Computed values

bromine diffusion in bulk face-centered cubic rhodium
functional: DFT-r2SCAN
remark: this method missed its lab check
energy difference between substitutional Br and the most stable state of Br there: 0.00 eV
energy of the Br–vacancy complex on Rh sites above the most stable Br configuration there: 0.70 eV